DFT results

According to DFT-r2SCAN, Lu7MgAl7SiO24 in No. 1 has an E_form of -3.51 eV per atom. According to DFT-r2SCAN, CaBeSi2C3 in No. 194 has an E_form of -0.17 eV per atom. At the DFT-r2SCAN level, Ti20Mo4N23 in No. 123 shows an E_form of -1.70 eV per atom. At the DFT-HSE06 level, ordered Mg1.5Hg0.5SBr2 in No. 12 shows an E_form of -1.37 eV per atom. At the DFT-r2SCAN level, Fe4Ir3Al in P21/m shows an E_form of -0.38 eV per atom. At the r2SCAN+rVV10 level, GdAs31Te16Se32 in No. 8 shows an E_form of -0.14 eV per atom. According to DFT-r2SCAN, Pt3Sb2 in No. 72 has an E_form of -0.38 eV per atom. At the DFT-HSE06 level, Ho4GaSbS9 in Aea2 shows an E_form of -1.72 eV per atom. At the DFT-r2SCAN level, Ba2Nb4O7 in P4/mmm shows an E_form of -2.68 eV per atom. According to DFT-r2SCAN, Pd3In2 in No. 164 has an E_form of -0.43 eV per atom. According to DFT-r2SCAN, Ti3Ru6AlSi2 in No. 70 has an E_form of -0.93 eV per atom. According to DFT-PBEsol, FeNb2O3 in No. 123 has an E_form of -1.75 eV per atom. At the r2SCAN+rVV10 level, ordered Mg0.5Cd0.5Te in No. 155 shows an E_form of -0.62 eV per atom. At the r2SCAN+rVV10 level, Zr2GaN in P63/mmc shows an E_form of -1.31 eV per atom. According to DFT-r2SCAN, Co4Pt20SiP3 in P4/mmm has an E_form of -0.33 eV per atom. At the r2SCAN+rVV10 level, BaAg2SiTe4 in No. 23 shows an E_form of -0.61 eV per atom.